DFT results

cubic aluminum nitride AlN (F-43m), Al-site As at the (111) ISF, in the q = 0 charge state; HSE06 on r2SCAN geometries (VASP) (remark: not checked against measurements; a lower structure may be missing); E_seg at the site nearest the fault plane, negative for binding 0.111 eV; minimum segregation energy among sites near the fault, negative if attractive -0.196 eV
As in place of one Al atom 2.9 Å below the Al-terminated NiAl(100) surface; BEEF-vdW on rescaled rev-vdW-DF2 geometries (remark: the same calculation in rev-vdW-DF2 missed its lab check on pure metals; reference state: run without spin, though it may be magnetic); E_seg (vs. equivalent site 5.7 Å deep, negative when this site is preferred) -0.03 eV
cubic intermetallic RuAl (Pm-3m), Mo_Ru at the (110) APB, R = 1/2[1-11], after in-plane sliding away from the ideal structure; r2SCAN (remark: not checked against measurements; the reference site may not be converged); E_seg at the site nearest the fault plane, negative for binding -0.303 eV
cubic BP (F-43m), Y replacing B at the coherent twin interface with (111) twin plane, rotational twin, charge state 0; PBEsol on rescaled r2SCAN geometries (VASP) (remark: not checked against measurements; a lower structure may be missing); E_seg at the site nearest the fault plane, negative for binding 0.110 eV; minimum segregation energy among sites near the fault, negative if attractive -0.299 eV
cubic zirconium nitride ZrN (Fm-3m), substitutional B on the N site at the coherent (111) twin boundary with the mirror plane on the cation layer; r2SCAN (remark: not checked against measurements; the reference site may not be converged); E_seg at the site nearest the fault plane, negative for binding 0.050 eV; minimum segregation energy among sites near the fault, negative if attractive -0.053 eV; Δγ per 1% of sites (dilute random solution estimate) 3.4 mJ/m²
Pd substituting for one Co atom at a depth of 3.0 Å in Co/Si-terminated CoSi(100); RPBE on rescaled rev-vdW-DF2 geometries (remark: the same calculation in rev-vdW-DF2 missed its lab check on pure metals); E_seg (vs. equivalent site 4.3 Å deep, negative when this site is preferred) -0.12 eV
cubic BAs (F-43m), Li in an interstitial site at the coherent twin boundary with (111) twin plane, rotational twin, charge state +1; r2SCAN (VASP) (remark: not checked against measurements; uncertain by about 0.005 eV from the potential step across the fault); minimum segregation energy over sites in the planar fault, for the side of the polar fault on which the defect has the lower energy, negative if bound to the fault 0.015 eV; minimum segregation energy over sites near the planar fault, for the side of the polar fault on which the defect has the lower energy, negative if bound to the fault -0.001 eV
cubic Au (Fm-3m), Hf replacing Au at the coherent twin interface with (111) twin plane; RPBE on rescaled r2SCAN geometries (VASP) (remark: not checked against measurements); E_seg at the site nearest the fault plane, negative for binding 0.032 eV; minimum segregation energy among sites near the fault, negative if attractive -0.008 eV